Within DFT-HSE06, a defect pair of a Mg-for-Al substitution and a H interstitial (Mg(Al)–Hᵢ) in w-AlN (charge-state-specific ground-state geometry) (remark: not checked against measurements) is found to have a transition level above valence band (+1/0) of 0.12 eV, a pressure coefficient of the transition level's height above the valence band (+1/0) of -4 meV/GPa and a pressure coefficient of the transition level's depth below the conduction band (+1/0) of 48 meV/GPa.
a free-standing (001)-cut membrane of rutile-structured TiO₂ (P42/mnm) comprising 10 cationic layers (double-sided adsorption, 8 H₂O per side per (2×2) cell of 84 Å²) was studied in LDA on r2SCAN+rVV10 geometries (remark: the same calculation in r2SCAN+rVV10 missed its lab check), where its surface energy (mean of both faces, relative to the crystal and free H2O at 0 K) equals -0.77 J/m2 and its energy change from the bare film (per H2O taken up, negative if favorable) equals -1.545 eV.
Within DFT-r2SCAN, an O atom (bonded to 1 In, 1 Ga and 1 Zn; 3.25 Å from the defect) at an O vacancy (charge 0; the missing O was bonded to 1 Ga and 2 Zn; nearest metals Zn at 1.7 Å, Ga at 1.9 Å, Zn at 2.5 Å, Zn at 3.3 Å and Ga at 3.8 Å) in InGaZnO₄ (amorphous, low density, 5.53 g/cm³) (remark: such values missed their lab check; a learned potential made the glass; it may ionize in a larger cell) is found to have a quadrupole coupling C_Q of ¹⁷O of 3.90 MHz and a field-gradient asymmetry η of 0.58.
Si(100)-(2×1), with one Cl on each dimer atom, after replacing 5.1 Cl per nm² by F (1.18 nm² cell) was studied in r2SCAN+rVV10 (remark: from a provisional projection), where its mean F-Si ICOHP (added F bonded to 1 Si) equals -8.15 eV and its mean F-Si bond order ICOBI (added F bonded to 1 Si) equals 0.67.
The reaction SiHCl3(g) → SiHCl2* + Cl* (dissociative adsorption) at the two atoms of one dimer (bare Si and bare Si) on Si(001)-2×1 with H background coverage around the reaction site and one Ge atom just beneath that site (surface supercell of 2.36 nm²) was studied in transition-state theory on r2SCAN+rVV10 (remark: this method missed its lab check on barriers), where its log10 of the rate of crossing the barrier in s⁻¹ (from the gas at 1 Torr, per free site, 400 °C) equals 1.7, its log10 of the rate of crossing the barrier in s⁻¹ (from the gas at 1 Torr, per free site, 600 °C) equals 1.7, its log10 of the rate of crossing the barrier in s⁻¹ (from the gas at 1 Torr, per free site, 800 °C) equals 1.7, its log10 of the rate of crossing the barrier in s⁻¹ (from the gas at 1 Torr, per free site, 1000 °C) equals 1.7, its log10 of the rate constant of crossing the barrier in s⁻¹ (from the adsorbed state, 400 °C) equals 10.5 and its log10 of the rate constant of crossing the barrier in s⁻¹ (from the adsorbed state, 600 °C) equals 10.8.
Within DD-RSH-CAM, a Ga-for-Al substitution (Ga(Al)) in rhombohedral AlF₃ (remark: this charge state isn't settled) is found to have a distance from the Ga atom to its nearest neighbour, F (charge +1) of 1.76 Å, a displacement of the Ga atom from the lattice site (charge +1) of 0.29 Å, a distance from the Ga atom to its nearest neighbour, F (charge 0) of 1.84 Å, a displacement of the Ga atom from the lattice site (charge 0) of 0.00 Å, a distance from the Ga atom to its nearest neighbour, F (charge -2) of 1.99 Å and a displacement of the Ga atom from the lattice site (charge -2) of 0.72 Å.
Within DFT-r2SCAN, Ge diffusion in fcc Al (bulk) (remark: this method missed its lab check) is found to have a migration barrier of the pair of substitutional Ge and a vacancy on Al sites of 0.79 eV.
Within unimolecular rate theory on ωB97M(2)//PBE0-D3(BJ), gaseous WO2Br2 (10 Pa in 100 Pa of N2) (remark: the same calculation in ωB97M-V missed its lab check on main-group rates) is found to have a log10 of an upper bound on the total one-step unimolecular decomposition rate in s⁻¹ (100 °C) of -37.2, a log10 of an upper bound on the total one-step unimolecular decomposition rate in s⁻¹ (200 °C) of -26.2, a log10 of an upper bound on the total one-step unimolecular decomposition rate in s⁻¹ (300 °C) of -19.1 and a log10 of an upper bound on the total one-step unimolecular decomposition rate in s⁻¹ (400 °C) of -14.3.
dissociation of adsorbed TiHI3 into TiI3* and H* on Al-terminated Al3Ti(110) was studied in optB88-vdW//rev-vdW-DF2 (remark: the same calculation in rev-vdW-DF2 missed its lab check; the saddle has no imaginary mode on a rigid slab), where its activation barrier from the adsorbed reactant equals 0.65 eV.
Within RPBE on rescaled r2SCAN geometries, a free-standing [111] nanowire (d = 0.42 nm) of AlNi (Pm3̄m, cubic) (6 atoms per unit cell, composition Al₃Ni₃) is found to have a density of states at the Fermi level of 0.679 states/(eV atom).
Within rev-vdW-DF2, CCHC(C)CH(C)O adsorbed on Ru(10-11) is found to have a shortest bond from adsorbate C to surface Ru of 2.00 Å, a shortest bond from adsorbate O to surface Ru of 2.12 Å, a longest C-C bond length within the adsorbate of 1.56 Å, a longest C-H bond length within the adsorbate of 1.11 Å and a C-O bond length within the adsorbate of 1.49 Å.
the gas-phase ligand exchange Ta((CH3)3CN)(N(CH3)2)3 + Si2H6 → TaH((CH3)3CN)(N(CH3)2)2 + CH3N(CH3)SiH2SiH3 was studied in r2SCAN-D4//ωB97X-D3(BJ) (remark: not checked against measurements), where its reaction enthalpy at 298 K equals 55.3 kJ/mol.
the H-elimination step cyclo[CH₂CH₂CH₂CH₂CH₂CH₂CHCH]* → cyclo[CH₂CH₂CH₂CHCH₂CH₂CHCH]* + H* on an Rh(111) slab was studied in rev-vdW-DF2 (remark: this method missed its lab check), where its activation barrier from the adsorbed reactant equals 0.84 eV and its energy of the transition state relative to the gas-phase reactant equals -0.85 eV.
The reaction Cl* + H* → HCl(g) (recombinative desorption) at the two atoms of one dimer (Ge-Cl and Ge-H) on otherwise H-covered Ge(001)-2×1, strained by +1.5% in its plane (2.64 nm² cell) was studied in HSE06-D3(BJ)//r2SCAN+rVV10 with a ωB97M-V cluster correction (remark: not checked against measurements), where its reaction energy (to the separated products) equals 2.16 eV.
Within transition-state theory on optB88-vdW//r2SCAN+rVV10, the reaction O-H* + Zr(NMe2)4 → O-Zr(NMe2)3* + HNMe2 (Zr(NMe2)4 = tetrakis(dimethylamido)zirconium) on methylated amorphous SiO₂ with 2.8 × 10¹⁴ Si-CH₃/cm² and 1.4 × 10¹⁴ OH/cm² (SiOCH model) (1.45 nm² supercell, gas pressure 10 Pa) (remark: r2SCAN+rVV10 missed its lab check on sticking probabilities; an upper limit; no saddle was found; one patch of a glass that a learned potential made; the slab may have a lower form) is found to have a log10 of the net rate per site in s⁻¹, ignoring competing reactions (150 °C) of 4.2, a log10 of the net rate per site in s⁻¹, ignoring competing reactions (250 °C) of 4.1, a log10 of the net rate per site in s⁻¹, ignoring competing reactions (350 °C) of 4.1 and a log10 of the net rate per site in s⁻¹, ignoring competing reactions (450 °C) of 4.1.
Within DD-PBE0 on r2SCAN geometries, an extra lithium atom in phosphosilicate glass with a 1:8 P-to-Si ratio (charge: +1, configurational average over supercells) (remark: not checked against measurements; the glass is a bond-switching model) is found to have a barrier to migrate 10 Å from its lowest site of 0.92 eV.